Formula & Case & Theory & Remark & ¹¹⁵In nuclear quadrupole coupling constant (C_Q) [MHz] \\
\hline
a-InGaZnO4 at a low density of 5.53 g/cm³ & In atom (bonded to 4 O; to 5 O without the defect; 2.58 Å from the defect) at an O vacancy (charge 0; the missing O was bonded to 2 In and 1 Ga; nearest metals Ga at 1.2 Å, In at 1.8 Å, In at 2.6 Å, Ga at 3.3 Å and Zn at 3.6 Å) & HSE06 on r2SCAN geometries & such values missed their lab check, which had only other elements; a learned potential made the glass; the sign means little, as η is near 1 & -162 \\